First-principles data

A Nb-on-Ta substitution in hexagonal WTaS₂Se₂ [P6̄m2, #187] (1 in 4) was studied in DFT (r2SCAN) (remark: doubtful: it includes the strain energy of another functional's geometry), where its energy of substitution equals 0.05 eV.
Within DFT (PBE), a Ru-on-Mo substitution (site 1 of 2) in hexagonal MoN [P6₃/mmc, #194] (1 in 16) is found to have an energy of substitution of 2.47 eV.